1. stannite Cu₂HgSiTe₄ (101) surface, outermost layer half a plane of Hg, subsurface Te, from the bulk band edges: HSE06 hybrid DFT EA 4.0 eV
2. ReO2F3 (P21/c), (001) surface, ending in O over O and F, from the bulk band edges: HSE06 hybrid DFT EA 4.9 eV
3. cubic ZnMo₂O₄ (110) surface (#227), outermost layer MoO₁.₅ (out of MoO₂), subsurface ZnMoO₂, from the bulk band edges: r2SCAN+U EA 2.1 eV
4. lisiguangite (BiCuPtS₃), (010) slab, outermost layer BiCuPtS₃, subsurface BiCuPtS₃, from the bulk band edges: HSE06 hybrid DFT EA 4.4 eV
5. orthorhombic Cs₂AgCl₃ (100) surface (#62), outermost layer Cs, subsurface Cl, from the bulk band edges: HSE06 hybrid DFT EA 1.1 eV
6. tetragonal Pb₉O₄Br₁₀ (001) surface (#85), outermost layer Br (out of 5 Br), subsurface half a plane of Br, 4 Br (out of 5 Br) and 4 Pb, from the bulk band edges: HSE06 hybrid DFT EA 3.7 eV
7. trigonal ordered Ge₀.₅Si₀.₅O₂ (011̄1) surface (#152), outermost layer half a plane of GeO₂, subsurface GeO₂ and Si, from the bulk band edges: r2SCAN meta-GGA EA 3.4 eV
8. tetragonal RbCuO (101) surface (#139), outermost layer half a plane of Rb, subsurface O, from the bulk band edges: r2SCAN meta-GGA EA 0.4 eV
9. orthorhombic stannous sulfide (SnS) (#63), (021) slab, outermost layer Sn, subsurface S, from the bulk band edges: r2SCAN+rVV10 EA 4.0 eV [expt.: SnS (Pnma): electron affinity = 3.65 eV (single crystal, 300 K, XPS and IPES)]
10. orthorhombic ZnSn₂O₅ (001) surface (#63), outermost layer half a plane of ZnO, subsurface O, from the bulk band edges: HSE06 hybrid DFT EA 5.2 eV
11. monoclinic SiSeS (100) surface (#12), outermost layer Se, subsurface S, from the bulk band edges: HSE06 hybrid DFT EA 3.3 eV
12. Th(C2O4)2·2H2O (C2/c), (100) surface, ending in H over H, half a plane of O and O, from the bulk band edges: HSE06 hybrid DFT EA 2.5 eV
13. KSn2Cl5 (I4/mcm), (001) surface, ending in half a plane of K over 2 Cl, from the bulk band edges: HSE06 hybrid DFT EA 2.0 eV
14. orthorhombic Sr₃Fe₂O₅ (011) surface (#71), outermost layer half a plane of Sr, subsurface O, Sr and O, from the bulk band edges: r2SCAN+U EA 1.6 eV
15. monoclinic Ag₅InF₈ (110) surface (#12), outermost layer half a plane of Ag, subsurface Ag and F, from the bulk band edges: r2SCAN meta-GGA EA 5.8 eV
16. cubic ordered Mg₀.₂₅Hg₀.₇₅Te (210) surface (#215), outermost layer half a plane of Hg, subsurface half a plane of Te, Mg (out of MgHg) and 2 Te, from the bulk band edges: r2SCAN+rVV10 EA 4.7 eV
17. Ga3AlN4 (Pm), (010) surface, ending in GaAlN2 over Ga2N2, from the bulk band edges: HSE06 hybrid DFT EA 2.7 eV
18. monoclinic C₂H₄O₆P₂Sn₂ (010) surface (#14), outermost layer O, subsurface O and Sn, from the bulk band edges: r2SCAN+rVV10 EA 1.5 eV
19. BaYAgSe3 (P21/m), (100) surface, ending in Ag over Se, from the bulk band edges: r2SCAN+rVV10 EA 3.7 eV
20. Sr3Si4P6 (P21/m), (011) surface, ending in Sr over Sr and SiP2, from the bulk band edges: r2SCAN meta-GGA EA 3.1 eV
21. NASICON-type AgSn₂(PO₄)₃ (101̄4) surface, outermost layer O, subsurface O and Sn, from the bulk band edges: r2SCAN meta-GGA EA 4.3 eV
22. cubic Zn₂Ge₃O₈ (210) surface (#212), outermost layer O, subsurface half a plane of Zn and Ge₂O₃, from the bulk band edges: r2SCAN meta-GGA EA 4.4 eV
23. triclinic Rb₂Pb₄O₇ (010) surface (#2), outermost layer Rb₂PbO₂, subsurface O, from the bulk band edges: r2SCAN meta-GGA EA 3.1 eV
24. rhombohedral Mg₃WO₆ (213̄4) surface (#148), outermost layer MgO, subsurface MgO₂ and MgW₂O₅, from the bulk band edges: HSE06 hybrid DFT EA 3.0 eV